DFT results

SevenNet-0 (machine-learned potential) predicts that Hf2Ta3WC6 (Cm) (under biaxial strain of +2% in the (001) plane) has an energy difference ΔE with respect to the unstrained lattice of 10.82 meV atom⁻¹ and an average in-plane normal stress (+ tensile, − compressive) of 7.506 GPa.

PBE+D4 predicts that wurtzite AlN (P63mc) (+1.5% biaxial strain in the (0001) plane, other dimensions held) has an energy difference ΔE with respect to the unstrained lattice of 7.256 meV atom⁻¹ and an average in-plane normal stress (+ tensile, − compressive) of 7.232 GPa.

modified Tersoff (force field) gives hexagonal diamond Si (under biaxial strain of -2.25% in the (0001) plane) an energy difference ΔE with respect to the unstrained lattice of 14.90 meV atom⁻¹ and an average in-plane normal stress (+ tensile, − compressive) of -5.455 GPa.

SevenNet-0 (machine-learned potential) predicts that Cs2IBr (Fm-3m) (under biaxial strain of +0.8% in the (001) plane) has an energy difference ΔE with respect to the unstrained lattice of 0.305 meV atom⁻¹ and an average in-plane normal stress (+ tensile, − compressive) of 0.132 GPa.

SevenNet-l3i5 (machine-learned potential) gives Sr3FeWO7 (I4mm) (shear strain of +1.8% between the [001] and [110] directions) an energy difference ΔE with respect to the unstrained lattice of 0.717 meV atom⁻¹ and a σ_shear of 0.894 GPa.

PET-OMAD-S (machine-learned potential) predicts that MgZnSSe (P3m1) (+0.8% strain applied along the [0001] axis) has an energy difference ΔE with respect to the unstrained lattice of 0.343 meV atom⁻¹ and a uniaxial stress (tension positive) of 0.643 GPa.

PET-OMAD-S (machine-learned potential) predicts that HfNbSi2O8 (P2) (-3.6% uniaxial strain along [100], other dimensions held) has an energy difference ΔE with respect to the unstrained lattice of 10.25 meV atom⁻¹ and a uniaxial stress (tension positive) of -8.660 GPa.

EAM (force field) predicts that CoAgAl (P3m1) (ε_biax = +2.4% in the (0001) plane, all other strains zero) has an energy difference ΔE with respect to the unstrained lattice of 15.78 meV atom⁻¹ and an average in-plane normal stress (+ tensile, − compressive) of 6.638 GPa.